According to PBEsol on r²SCAN+rVV10 geometries, a shorted capacitor of wurtzite Al0.67Sc0.33N (0001) between Pt(111) electrodes (8 cation planes thick, ordered alloy with zigzag chains of the rarer cation, fcc Pt strained to fit the film, abrupt single-domain model, with Ti in place of the metal of the electrode's first plane at its top interface) (remark: not checked against measurements; an electrode reconstructed; such voltages were far off in lab checks, mostly with the wrong sign) has a top-minus-bottom electron barrier asymmetry at D = 0, expressed as a voltage of -1.13 V.
At the PBEsol on r²SCAN+rVV10 geometries level, a shorted capacitor of polar (Pca21) Hf0.5Zr0.5O2 (001) on Ti-ended TiN(111) and under Ta(110) (8 cation planes thick, ordered alloy, rock-salt TiN and bcc Ta strained to fit the film, abrupt single-domain model, polarization counted from cubic fluorite) (remark: not checked against measurements; such voltages were far off in lab checks, mostly with the wrong sign) shows a top-minus-bottom electron barrier asymmetry at D = 0, expressed as a voltage of 0.59 V.
According to TASK on r²SCAN+rVV10 geometries, a shorted capacitor of wurtzite Al0.67Sc0.33N (0001) between Ti-ended TiN(111) electrodes (8 cation planes thick, ordered alloy with zigzag chains of the rarer cation, rock-salt TiN strained to fit the film, abrupt single-domain model, with Pt in place of the metal of the electrode's first plane at its top interface) (remark: not checked against measurements; the electrode is strained by up to 5.6%; an electrode reconstructed; such voltages were far off in lab checks, mostly with the wrong sign) has a top-minus-bottom electron barrier asymmetry at D = 0, expressed as a voltage of 0.88 V.
According to PBEsol on r²SCAN+rVV10 geometries, a shorted capacitor of tetragonal (P4mm) BaTiO3 (001) between Pt(001) electrodes (17 cation planes thick, ending in BaO, fcc Pt strained to fit the film, abrupt single-domain model, with Sr in place of all the outermost cations at its top interface) (remark: not checked against measurements; such voltages were far off in lab checks, mostly with the wrong sign) has a top-minus-bottom electron barrier asymmetry at D = 0, expressed as a voltage of -0.17 V.
At the TASK on r²SCAN+rVV10 geometries level, a shorted capacitor of polar (Pca21) Hf0.5Zr0.5O2 (001) between Mo(110) electrodes (8 cation planes thick, ordered alloy, bcc Mo strained to fit the film, abrupt single-domain model, polarization counted from cubic fluorite, with 1/2 F added for each outermost cation at its top interface) (remark: not checked against measurements; such voltages were far off in lab checks, mostly with the wrong sign) shows a top-minus-bottom electron barrier asymmetry at D = 0, expressed as a voltage of 0.02 V.
According to r²SCAN+rVV10, (0001)-oriented wurtzite Al0.67Sc0.33N between shorted (110)-oriented molybdenum electrodes (8 cation planes thick, ordered alloy with zigzag chains of the rarer cation, bcc Mo strained to fit the film, abrupt single-domain model, with 1 N removed and 1 O added for each outermost cation at its top interface) (remark: not checked against measurements; such voltages were far off in lab checks, mostly with the wrong sign) has a top-minus-bottom electron barrier asymmetry at D = 0, expressed as a voltage of -0.22 V.
At the LDA on r²SCAN+rVV10 geometries level, wurtzite Al0.67Sc0.33N(0001) sandwiched between short-circuited Ru(0001) electrodes (8 cation planes thick, ordered alloy with zigzag chains of the rarer cation, hcp Ru strained to fit the film, abrupt single-domain model, with 2/3 N added for each outermost cation at its top interface) (remark: not checked against measurements; such voltages were far off in lab checks, mostly with the wrong sign) shows a top-minus-bottom electron barrier asymmetry at D = 0, expressed as a voltage of 0.69 V.
According to PBEsol on r²SCAN+rVV10 geometries, (001)-oriented polar orthorhombic Hf0.5Zr0.5O2 (space group Pca2_1) between short-circuited titanium-terminated TiN(111) electrodes (8 cation planes thick, ordered alloy, rock-salt TiN strained to fit the film, abrupt single-domain model, polarization counted from cubic fluorite, with W in place of the metal of the electrode's first plane at its top interface) (remark: not checked against measurements; such voltages were far off in lab checks, mostly with the wrong sign) has a top-minus-bottom electron barrier asymmetry at D = 0, expressed as a voltage of 0.72 V.
At the RPBE on r²SCAN+rVV10 geometries level, the short-circuited Mo(110)/Pca2_1-HfO2(001)/Mo(110) heterostructure (8 cation planes thick, bcc Mo strained to fit the film, abrupt single-domain model, polarization counted from cubic fluorite, with 1 O added for each outermost cation at its top interface) (remark: not checked against measurements; such voltages were far off in lab checks, mostly with the wrong sign) shows a top-minus-bottom electron barrier asymmetry at D = 0, expressed as a voltage of 0.01 V.
According to LDA on r²SCAN+rVV10 geometries, the short-circuited Ru(0001)/Pca2_1-ZrO2(111)/Ru(0001) heterostructure (6 cation planes thick, hcp Ru strained to fit the film, abrupt single-domain model, polarization counted from cubic fluorite, with 1/2 O removed for each outermost cation at its top interface) (remark: not checked against measurements; such voltages were far off in lab checks, mostly with the wrong sign) has a top-minus-bottom electron barrier asymmetry at D = 0, expressed as a voltage of -0.23 V.
According to RPBE on r²SCAN+rVV10 geometries, a shorted capacitor of wurtzite AlN (0001) between Ti-ended TiN(111) electrodes (8 cation planes thick, rock-salt TiN strained to fit the film, abrupt single-domain model, with 1 N added for each outermost cation at its top interface) (remark: not checked against measurements; an electrode reconstructed; such voltages were far off in lab checks, mostly with the wrong sign) has a top-minus-bottom electron barrier asymmetry at D = 0, expressed as a voltage of 0.99 V.
According to RPBE on r²SCAN+rVV10 geometries, an MFM capacitor at 0 V (ferroelectric: Pca21 Hf0.5Zr0.5O2 (111), both electrodes: Pt (111)) (6 cation planes thick, ordered alloy, fcc Pt strained to fit the film, abrupt single-domain model, polarization counted from cubic fluorite, with 1/2 O added for each outermost cation at its top interface) (remark: not checked against measurements; an electrode reconstructed; such voltages were far off in lab checks, mostly with the wrong sign) has a top-minus-bottom electron barrier asymmetry at D = 0, expressed as a voltage of 0.75 V.
According to TASK on r²SCAN+rVV10 geometries, the short-circuited W(110)/Pca2_1-ZrO2(001)/W(110) heterostructure (8 cation planes thick, bcc W strained to fit the film, abrupt single-domain model, polarization counted from cubic fluorite, with 1 O removed for each outermost cation at its top interface) (remark: not checked against measurements; such voltages were far off in lab checks, mostly with the wrong sign) has a top-minus-bottom electron barrier asymmetry at D = 0, expressed as a voltage of -0.92 V.
According to r²SCAN+rVV10, (0001)-oriented wurtzite AlN between shorted (111)-oriented platinum electrodes (8 cation planes thick, fcc Pt strained to fit the film, single domain, with 1/3 O added for each outermost cation at its top interface) (remark: not checked against measurements; an electrode reconstructed; an interface reacted; such voltages were far off in lab checks, mostly with the wrong sign) has a top-minus-bottom electron barrier asymmetry at D = 0, expressed as a voltage of -0.74 V.